Compound	System	Method	Net spin on all the C atoms [electrons]	Net spin on all the F atoms [electrons]	Net spin on all the P atoms [electrons]	Net spin on all the Si atoms [electrons]
4H-silicon carbide	complex of a fluorine-on-carbon substitution and a phosphorus-on-silicon substitution, 4H polytype, Si(h) and C(k) sites, q = +1, S = 1/2, ~C1	PBEsol on HSE06 geometries	0.25	0.06	0.10	0.59